GGA-PBEsol predicts that Mo<sub>7</sub>Ru (Im-3m) has a volume of 15.1 Å3/atom.

GFN1-xTB (tight binding) predicts that Pt<sub>7</sub>Al (Fm-3m) (at a pressure of 6 GPa) has a volume of 15.8 Å3/atom.